Compound; System; Theory; Remark; Result
amorphous TiO₂ surface with an OH density of 4.1 nm⁻²; "reaction O-[C5H13O2Si]* + MoO2Cl2 → O-MoOCl2(O[C5H13O2Si])* at a full inhibitor layer of trimethoxy(propyl)silane (bound by Si(nPr)(OMe)3 + H* → SiC5H13O2* + CH4O; 2.0 per nm²), less one molecule per cell,, cell footprint 1.46 nm², gas pressure set to 10 Pa"; transition-state theory on rev-vdW-DF2//r²SCAN+rVV10; "not checked against measurements; from a constrained structure, not a true saddle; one patch of a glass that a learned potential made; with estimated vibrations"; base-10 logarithm of the unimolecular rate constant from the adsorbed state in s⁻¹ at 400 °C 5.4
Si(100)-(2×1):H with one H bonded to each Si of every dimer; band of the symmetric Mo-O stretch of O bonded to Mo (one mode per cell) at the reacting site after the step Si-H* + MoO2Cl2 → Si-MoO2Cl* + HCl, computational cell 1.2 nm² in area; rev-vdW-DF2; "not checked against measurements; the product may have lower forms"; infrared band strength per cell for out-of-plane polarisation 34 km/mol
OH⁻-induced Si–Si bond breaking in water at a SiH₂-Si edge position of the H-passivated Si10 cage mimicking Si(100); 3 extra explicit H2O, [etchant] = 1 M, associative pathway; LC-ωPBE-D3(BJ)/SMD//B3LYP-D4; this method missed its lab check; G(product complex) − G(separated reactants) at 25 °C -36.8 kJ mol⁻¹
GaN (gallium nitride); Fᵢ–V_Ga center, charge +1, spin 3/2, about C3v symmetry, nucleus: Ga with 4 N at 1.92 to 1.94 Å, 1.92 Å from the atom with the most spin, mean of 6 alike; r²SCAN on HSE06 geometries; "a state with opposed spins is lower; the ground state is unsure; the isotropic part lacks core polarization; in a test radical the isotropic part was over 25% off the all-electron value"; "isotropic hyperfine parameter a(⁶⁹Ga) -36.7 MHz; ⁶⁹Ga anisotropic hyperfine parameter b (A∥ = a + 2b) 0.50 MHz"
second transition state in the aqueous oxidation of the Si-Si bond of Si(GeH3)(SiH3)(OH)-SiH3 (a cluster model of SiGe) by HO2⁻; "3 further explicit waters, etchant at 1 mol/L, multistep oxidation; at this point: Si-O forms, Si-Si breaks, O-O breaks and H transfer"; ωB97M-V/SMD//B3LYP-D4; -; "Si-Si WBO (bond to leaving group) 0.66; IAO-derived charge of the silicon center 0.84 e; IAO charge on the leaving Si 0.26 e"
bromellite (beryllium oxide); In_Be, -1 charge state, 1 × 10²⁰ defects per cm³, excluding phonon scattering by free carriers; HSE06 (partly with r²SCAN force constants) + T-matrix and Boltzmann transport; "the same calculation in r2SCAN missed its lab check on dopants that give free carriers; the defect's scattering is probably a little low; from a small supercell, whose images affect the defect strongly"; "mean inverse phonon lifetime at 3 THz from defect-induced force-constant changes alone 3.7 ns⁻¹; mean inverse phonon lifetime at 4 THz from defect-induced force-constant changes alone 15 ns⁻¹; mean inverse phonon lifetime at 6 THz from defect-induced force-constant changes alone 250 ns⁻¹; mean inverse phonon lifetime at 8 THz from defect-induced force-constant changes alone 210 ns⁻¹; mean inverse phonon lifetime at 12 THz from defect-induced force-constant changes alone 180 ns⁻¹; mean inverse phonon lifetime at 16 THz from defect-induced force-constant changes alone 230 ns⁻¹"
a-Si:H with 10 at.% H (H₁₂Si₁₀₈ model); reaction Si-H + H2 → Si-H + H2 of one molecule with one Si-H bond, at one 1.5 Å bond picked for a low product, with the attacked Si bonded to 1 H and 3 Si, and the leaving H to 1 Si; r²SCAN+rVV10; "barely checked against measurements; a learned potential made the glass; other bonds change too; probably about 0.2 eV too low, to judge by coupled cluster on molecules"; Ea (from the molecule's lowest state next to the bond) 2.56 eV
alpha-quartz silica; C_Si–As_Si center, charge +1, C1 symmetry, local vibrational mode: the highest of 2; PBEsol at r²SCAN's lattice; its lab check passed, but had no case like this; harmonic vibrational frequency 1492 cm⁻¹